First-principles data

With WC, we obtain for FeRhCu<sub>2</sub> (space group P4/mmm) (remark: doubtful: it includes the strain energy of another functional's geometry) an E<sub>form</sub> of 0.06 eV atom⁻¹.